Computed values

compound; case; method; remark; total EI cross section (50 eV) [Å²]; total EI cross section (70 eV) [Å²]; total EI cross section (100 eV) [Å²]; total EI cross section (200 eV) [Å²]; total EI cross section (500 eV) [Å²]; total EI cross section (1000 eV) [Å²]
gaseous Zn(NMe2)2; name: bis(dimethylamido)zinc; binary-encounter-Bethe (BEB) theory on G0W0 levels//ωB97X-D3(BJ); not checked against measurements; 18.8; 20.1; 19.9; 16.4; 10.1; 6.26
gaseous W(CO)5(SMe2); name: pentacarbonyl(dimethyl sulfide)tungsten; binary-encounter-Bethe (BEB) theory on Hartree-Fock orbitals with an ωB97M-V threshold; not checked against measurements; 24.6; 26.8; 26.7; 22.0; 13.4; 8.21
gaseous VCp(OH); name: (cyclopentadienyl)(hydroxo)vanadium; binary-encounter-Bethe (BEB) theory on G0W0 levels//ωB97X-D3(BJ); not checked against measurements; 17.5; 18.5; 18.2; 14.7; 8.83; 5.41
gaseous InCl2(NMe3); name: dichloro(trimethylamine)indium; binary-encounter-Bethe (BEB) theory on G0W0 levels//ωB97X-D3(BJ); not checked against measurements; 21.5; 22.6; 21.9; 17.4; 10.3; 6.26
gaseous Ru(C6H6)(C4H6); name: (benzene)(butadiene)ruthenium; binary-encounter-Bethe (BEB) theory on G0W0 levels//ωB97X-D3(BJ); not checked against measurements; 32.4; 33.7; 32.4; 25.4; 14.8; 8.95
gaseous GaMe(NH2); name: amido(methyl)gallium; binary-encounter-Bethe (BEB) theory on G0W0 levels//ωB97X-D3(BJ); not checked against measurements; 9.16; 9.61; 9.34; 7.58; 4.68; 2.94
gaseous Ni(OH)(iPr-amd); name: (N,N'-diisopropylacetamidinato)(hydroxo)nickel; binary-encounter-Bethe (BEB) theory on Hartree-Fock orbitals with an ωB97M-V threshold; not checked against measurements; 24.9; 27.2; 27.3; 22.6; 13.9; 8.57
gaseous BaMe2; name: dimethylbarium; binary-encounter-Bethe (BEB) theory on G0W0 levels//ωB97X-D3(BJ); "not checked against measurements; too low, as an outer core shell is left out"; 14.6; 14.2; 12.9; 9.35; 5.13; 3.02